Computed values

Task: estimate the r²SCAN result for orthorhombic YIr3Si2 in Imma, no. 74.
Answer: theoretical electronic band gap 0.00 eV